r²SCAN predicts that Ca8Zn2Al [Immm] has an interband ε2 at 0.5 eV of 56, an interband ε2 at 0.75 eV of 48, an interband ε2 at 1 eV of 34, an interband ε2 at 1.25 eV of 26, an interband ε2 at 1.5 eV of 18 and an interband ε2 at 2 eV of 7.7.

r²SCAN gives Ga₉Pt₂Sc₃ [Immm] an interband ε2 at 3 eV of 19 and an interband ε2 at 5 eV of 8.4.

r²SCAN predicts that BaNi4P2 [R-3m] has an interband ε2 at 3 eV of 8.9 and an interband ε2 at 5 eV of 5.8.

r²SCAN predicts that MnW₄Ta₅ [P4/mmm] has an interband ε2 at 0.5 eV of 54, an interband ε2 at 0.75 eV of 27, an interband ε2 at 1 eV of 26, an interband ε2 at 1.25 eV of 37, an interband ε2 at 1.5 eV of 24 and an interband ε2 at 2 eV of 17.

r²SCAN predicts that InSc₂Y [Immm] has an interband ε2 at 0.5 eV of 50, an interband ε2 at 0.75 eV of 41, an interband ε2 at 1 eV of 29, an interband ε2 at 1.25 eV of 20, an interband ε2 at 1.5 eV of 18 and an interband ε2 at 2 eV of 18.

r²SCAN gives Zn₅TaZr₆ [Immm] an interband ε2 at 3 eV of 18 and an interband ε2 at 5 eV of 7.3.

r²SCAN predicts that Co₂La₃Si₂N₃ [I4/mmm] has an interband ε2 at 0.5 eV of 7.3, an interband ε2 at 0.75 eV of 12, an interband ε2 at 1 eV of 9.3, an interband ε2 at 1.25 eV of 4.8, an interband ε2 at 1.5 eV of 5.6 and an interband ε2 at 2 eV of 9.9.

r²SCAN+U predicts that Sr3Fe2TiO9 [P-3m1] has an interband ε2 at 0.5 eV of 13, an interband ε2 at 0.75 eV of 7.4, an interband ε2 at 1 eV of 10, an interband ε2 at 1.25 eV of 9.2, an interband ε2 at 1.5 eV of 6.6 and an interband ε2 at 2 eV of 2.7.

r²SCAN predicts that La4Ir2Pt [I-42d] has an interband ε2 at 3 eV of 19 and an interband ε2 at 5 eV of 9.0.

r²SCAN predicts that Pt₄La₂Ge₃As [P4̄m2] has an interband ε2 at 0.5 eV of 66, an interband ε2 at 0.75 eV of 37, an interband ε2 at 1 eV of 26, an interband ε2 at 1.25 eV of 19, an interband ε2 at 1.5 eV of 16 and an interband ε2 at 2 eV of 15.

r²SCAN predicts that BiSn₃Pd₄Sr₂ [P4̄m2] has an interband ε2 at 0.5 eV of 57, an interband ε2 at 0.75 eV of 50, an interband ε2 at 1 eV of 42, an interband ε2 at 1.25 eV of 24, an interband ε2 at 1.5 eV of 14 and an interband ε2 at 2 eV of 8.1.

r²SCAN predicts that Hf3NiIr2GaAl2 [Amm2] has an interband ε2 at 3 eV of 19 and an interband ε2 at 5 eV of 14.

r²SCAN predicts that Rh₇Y₄Si₆ [Im3̄m] has an interband ε2 at 3 eV of 15 and an interband ε2 at 5 eV of 8.9.

r²SCAN gives ordered BaPd₃Sb₀.₅As₀.₅ [R3̄m] an interband ε2 at 0.5 eV of 46, an interband ε2 at 0.75 eV of 27, an interband ε2 at 1 eV of 14, an interband ε2 at 1.25 eV of 13, an interband ε2 at 1.5 eV of 14 and an interband ε2 at 2 eV of 16.

r²SCAN gives SnSbO₄ [I4₁md] an interband ε2 at 0.5 eV of 13, an interband ε2 at 0.75 eV of 9.4, an interband ε2 at 1 eV of 7.9, an interband ε2 at 1.25 eV of 2.5, an interband ε2 at 1.5 eV of 0.95 and an interband ε2 at 2 eV of 5.8.

r²SCAN predicts that Pd₆SrGe₄ [P6̄m2] has an interband ε2 at 0.5 eV of 64, an interband ε2 at 0.75 eV of 63, an interband ε2 at 1 eV of 37, an interband ε2 at 1.25 eV of 34, an interband ε2 at 1.5 eV of 19 and an interband ε2 at 2 eV of 15.

r²SCAN gives Ni2ZnGe [P4/mmm] an interband ε2 at 3 eV of 6.6 and an interband ε2 at 5 eV of 10.

r²SCAN gives Pt₄Zr [Imma] an interband ε2 at 0.5 eV of 64, an interband ε2 at 0.75 eV of 39, an interband ε2 at 1 eV of 40, an interband ε2 at 1.25 eV of 37, an interband ε2 at 1.5 eV of 36 and an interband ε2 at 2 eV of 31.

r²SCAN gives GaCu₁₁ [Cmmm] an interband ε2 at 3 eV of 6.6 and an interband ε2 at 5 eV of 6.6.

r²SCAN+U predicts that Fe₃Mg₃O₈ [R3̄m] has an interband ε2 at 3 eV of 2.2 and an interband ε2 at 5 eV of 3.3.

r²SCAN predicts that CaAg5In7 [Imm2] has an interband ε2 at 3 eV of 9.8 and an interband ε2 at 5 eV of 2.8.

r²SCAN predicts that Hf3Au4 [I4/mmm] has an interband ε2 at 3 eV of 18 and an interband ε2 at 5 eV of 11.

r²SCAN gives TaRu3Si2 [P4/mmm] an interband ε2 at 3 eV of 16 and an interband ε2 at 5 eV of 11.

r²SCAN predicts that AgTaSc [P4/nmm] has an interband ε2 at 0.5 eV of 45, an interband ε2 at 0.75 eV of 24, an interband ε2 at 1 eV of 19, an interband ε2 at 1.25 eV of 26, an interband ε2 at 1.5 eV of 23 and an interband ε2 at 2 eV of 20.